## non-crystalline In–Ga–Zn oxide with [In]:[Ga]:[Zn] = 4:1:1, In atom (bonded to 6 O; 3.95 Å from the defect) at interstitial H (charge -1; as H on metal; nearest metals In at 1.9 Å, Zn at 2.0 Å, In at 2.0 Å, Ga at 3.2 Å and In at 3.5 Å)
r²SCAN results
remark: such values missed their lab check, which had only other elements; a learned potential made the glass; usually not the lowest form at this charge
quadrupole coupling constant C_Q of ¹¹⁵In: 173 MHz
quadrupole asymmetry parameter η: 0.26

## non-crystalline In–Ga–Zn oxide with [In]:[Ga]:[Zn] = 1:2:1, In atom (bonded to 5 O at 2.07 to 2.22 Å), melt-quench model no. 1, without defects
HSE06 on r²SCAN geometries results
remark: such values missed their lab check, which had only other elements; a learned potential made the glass
quadrupole coupling constant C_Q of ¹¹⁵In: 166 MHz